HISS gives a near-interfacial As vacancy in the HfO2/InAs(001) heterostructure (In-terminated substrate) (5.0 Å into the InAs from interface 1, the upper cation-terminated (001) face of InAs against HfO2, at a site bonded to 4 In) (remark: one site in one model; the same calculation in HSE06 missed its lab check) a transition level above valence band of InAs (+3/+1) of 0.15 eV.